Crystal, Symmetry, System, Theory, Remark, Magnetic moment [μB/atom]
MnTe, Cmc21, "+2.4% uniaxial strain along [100], other dimensions held", r2SCAN meta-GGA, -, 0.00
TaV₂MoO₆, "R3, No. 146", pressurized to 7.5 GPa, optB88-vdW+U, doubtful, 0.30
LaTi₂GaC, "P4/mmm, No. 123", -, WC, -, 0.06
LiCrSe₂, "R3m, No. 160", -, DFT (PBEsol), -, 0.75